Formula, Case, Theory, Remark, "Heaped or upright form energy, taken relative to the flat-lying form [eV]"
Re_3 on clean W-terminated WC(0001), unreacted with the surface, RPBE, the same calculation in r2SCAN+rVV10 missed its lab check, 2.66
Zn_5 adsorbed on pristine β-Si3N4(0001), unreacted with the surface, PBEsol, "the same calculation in r2SCAN+rVV10 missed its lab check; the surface is metastable, as it has a lower form", 0.50
Ti_5 on clean monoclinic HfO2(-111), unreacted with the surface, PBEsol, the same calculation in r2SCAN+rVV10 missed its lab check; the flat form isn't level, -0.21
Mn3 cluster adsorbed on monolayer MoTe2, unreacted with the surface, PBEsol, the same calculation in r2SCAN+rVV10 missed its lab check; an atom lies within the surface; rests on an intact structure that is metastable against reacting with the surface; its magnetic state differs between methods, -1.55
a 2-atom Re cluster on bare RuAl(110), unreacted with the surface, PBEsol, the same calculation in r2SCAN+rVV10 missed its lab check, 3.71
"6-atom Mg cluster on clean Ge(100), p(2×2) asymmetric-dimer reconstruction", unreacted with the surface, r²SCAN+rVV10, "this method missed its lab check; an atom lies within the surface; may include a change of the surface itself; a larger cell may hold a lower, longer shape; rests on an intact structure that is metastable against reacting with the surface; the flat form isn't level", 0.65
Fe2 cluster adsorbed on monolayer WS2, unreacted with the surface, r²SCAN+rVV10, this method missed its lab check; rests on an intact structure that is metastable against reacting with the surface, 0.15
"cluster of 4 nickel atoms on a silanized, (101)-oriented α-cristobalite SiO2 substrate with 2.4 trimethylsilyloxy and 2.4 OH groups per square nanometre", unreacted with the surface, r²SCAN+rVV10, this method missed its lab check; may include a change of the surface itself; an atom lies within the surface; rests on an intact structure that is metastable against reacting with the surface; the flat form isn't level, -0.48
"4-atom Co cluster on clean Si(100), p(2×2) asymmetric-dimer reconstruction", unreacted with the surface, rev-vdW-DF2, "the same calculation in r2SCAN+rVV10 missed its lab check; an atom lies within the surface; may include a change of the surface itself; the two forms lie at unlike depths, so it's no preference of shape; rests on an intact structure that is metastable against reacting with the surface; its magnetic state differs between methods; the flat form isn't level", 2.39
supported Pd_5 cluster on bare TaC(100), unreacted with the surface, r²SCAN+rVV10, this method missed its lab check, -0.06
supported Sn_5 cluster on bare TiC(100), unreacted with the surface, RPBE, "the same calculation in r2SCAN+rVV10 missed its lab check; a larger cell may hold a lower, longer shape", 0.94
Co_5 on clean rutile TiO2(110), unreacted with the surface, rev-vdW-DF2, the same calculation in r2SCAN+rVV10 missed its lab check; another search's cluster is lower in this method; depends on the slab's thickness, -0.84
supported 6-atom Mn cluster on adsorbate-free C54-TiSi2(001), unreacted with the surface, PBEsol, "the same calculation in r2SCAN+rVV10 missed its lab check; rests on an intact structure that is metastable against reacting with the surface; the thin slab distorts; the surface is metastable, as it has a lower form", -0.04
"6-atom Fe cluster on bare CoSi2(111), ending in a Si-Co-Si trilayer", unreacted with the surface, r²SCAN+rVV10, this method missed its lab check; the flat form isn't level, 0.90
supported Bi_6 cluster on bare GaAs(110), unreacted with the surface, PBEsol, the same calculation in r2SCAN+rVV10 missed its lab check, -0.33
Zn_5 cluster on a 1T-SnS2 monolayer, unreacted with the surface, rev-vdW-DF2, the same calculation in r2SCAN+rVV10 missed its lab check; rests on an intact structure that is metastable against reacting with the surface; the flat form isn't level, 0.02
clean distorted cubic TaN(100) surface with an adsorbed In_5 cluster, unreacted with the surface, RPBE, "the same calculation in r2SCAN+rVV10 missed its lab check; a soft, vacancy-free slab, unlike the real crystal", 0.24
6-atom zinc cluster on the (111) surface of silver, unreacted with the surface, RPBE, the same calculation in r2SCAN+rVV10 missed its lab check, 0.03
Mn_6 cluster on Ru(0001) with a 1/4 ML (2×2) O overlayer in hcp hollow sites, unreacted with the surface, PBEsol, "the same calculation in r2SCAN+rVV10 missed its lab check; a larger cell may hold a lower, longer shape; rests on an intact structure that is metastable against reacting with the surface", 0.46
Bi_3 cluster on a 1T-PtSe2 monolayer, unreacted with the surface, r²SCAN+rVV10, this method missed its lab check, 0.86
supported Bi_2 cluster on bare GaN(10-10), unreacted with the surface, rev-vdW-DF2, the same calculation in r2SCAN+rVV10 missed its lab check, 2.47
a 5-atom Sb cluster on bare RuO2(110), unreacted with the surface, r²SCAN+rVV10, this method missed its lab check; the slab's magnetism may be an artefact, 0.72
supported Nb_2 cluster on bare MgO(100), unreacted with the surface, HSE06+D3(BJ)//r²SCAN+rVV10, "the same calculation in r2SCAN+rVV10 missed its lab check; the heaped form may be barely stable, or a saddle", 1.70
Nb6 cluster adsorbed on monolayer MoSe2, unreacted with the surface, PBEsol, the same calculation in r2SCAN+rVV10 missed its lab check, -2.62
5-atom manganese cluster on the (110) surface of molybdenum, unreacted with the surface, PBEsol, the same calculation in r2SCAN+rVV10 missed its lab check, 1.02
6-atom niobium cluster on the (111) surface of iridium, unreacted with the surface, RPBE, the same calculation in r2SCAN+rVV10 missed its lab check, 0.99